Sr16Ca7HfGeW7O48 (space group P1) by r2SCANh → average volume per atom 13.8 Å3/atom
Fe3Ni5Si (space group P4/mmm) by DFT-r2SCAN → average volume per atom 11.5 Å3/atom